Simulation summary

According to r²SCAN+rVV10, the (001) face of O<sub>4</sub>SeTe (P2<sub>1</sub>) has a surface energy σ of 0.47 J/m^2. According to r2SCAN meta-GGA, FGdO<sub>47</sub>Si<sub>23</sub> (P1) has a ΔH<sub>f</sub> of -3.03 eV atom⁻¹. According to r2SCAN meta-GGA, Ga<sub>5</sub>InPt<sub>6</sub> (P-62m) has a ΔH<sub>f</sub> of -0.69 eV atom⁻¹. At the r²SCAN+D4 level, BiO<sub>2</sub>SSb (P2<sub>1</sub>/m) shows a net magnetization of 0.00 μB per atom. At the r2SCAN meta-GGA level, the (10-1) face of C<sub>6</sub>MgTa<sub>2</sub>Ti<sub>3</sub> (C2/m) (remark: on (10−1), N next to Ta, H to C and Ta) shows an energy barrier for dissociating gaseous NH<sub>3</sub> on the surface (r²SCAN) of 0.08 eV, a ΔE‡_diss(NH<sub>3</sub>*, r²SCAN) of 0.94 eV and a transition-state energy E<sub>TS</sub> for dissociative adsorption of NH<sub>3</sub> (r²SCAN) of 0.08 eV. According to HSE06 with spin-orbit coupling where it matters, over all directions, Bi4Ti3O12 (I4/mmm) has a m<sub>e</sub>* of 0.55 m₀. According to r2SCAN meta-GGA, HfN<sub>2</sub>SZr<sub>2</sub> (P6<sub>3</sub>/mmc) has a calculated VBM–CBM gap of 0.00 eV. According to r2SCAN meta-GGA, the (10-12) face of Hf<sub>3</sub>Nb<sub>2</sub>Si<sub>3</sub> (P6<sub>3</sub>/mcm) has a work function of 4.06 eV.